DFT results

PBEsol predicts that monoclinic InAl3Ga2N6 (space group Cm, monoclinic) has a formation energy per atom of -0.9 eV per atom.